Simulation summary

Li2PtH4 in P4/mmm, #123
functional: r²SCAN+rVV10
formation energy: -0.47 eV/atom

CaGeP2S6 in P2_1/c, #14
functional: r²SCAN+rVV10
formation energy: -0.76 eV/atom

BaFe2Al6Si3 in P6/mmm, #191
functional: DFT-r2SCAN
formation energy: -0.30 eV/atom

Li2NbSbO6 in P-1, #2
functional: DFT-r2SCAN
formation energy: -2.29 eV/atom